Calculated properties

## NH2/NH-terminated β-Si3N4(0001) with 6.0 NH2 nm⁻² and 6.0 NH nm⁻², surface N atom (bonded to 2 H and Si, and to Al of the adsorbate; donating an H bond to N; level with the adsorbate-free surface's top heavy atom) beside intact adsorbed AlMe3, coverage = 0.67/nm2
r2SCAN on r2SCAN+rVV10 geometries results
Bader charge of N (ground state): -1.72 e
Bader charge of N (with the core hole, counting its charge): -1.51 e

## (101) surface of α-cristobalite SiO2 with a single-silanol density of 4.9 nm⁻², N atom (in C6H20HfLaN3O2; bonded to 2 C and Hf; one of 2 alike) of the adsorbed product of the step La-O-H* + Hf(NMe2)4 → La-O-Hf(NMe2)3* + HNMe2 (earlier: LaCp3 binds at O-H and loses Cp as CpH, then H2O replaces the grafted group's Cp with OH, releasing CpH (twice)), coverage = 0.61/nm2
r2SCAN on r2SCAN+rVV10 geometries results
remark: the product may have lower forms; less sure, as electrons probably drifted into a level that the hole pulls down
Bader charge of N (with the core hole, counting its charge): -1.20 e
adsorbate's gain of Bader electrons with the core hole (which overstates the charge transfer): 0.08